{"compound": "ZnAlON", "space_group": "Pmc21", "system": "(010) surface", "method": "band alignment in G0W0 (on r2SCAN's bands)", "remark": "about 0.5 eV less on a face of like energy", "ionisation energy by G0W0 [eV]": 7.52, "electron affinity by G0W0 [eV]": 3.41}
{"compound": "ScMnSi2", "space_group": "Pbam", "method": "r2SCAN", "shear modulus [GPa]": 95, "Young's modulus [GPa]": 220}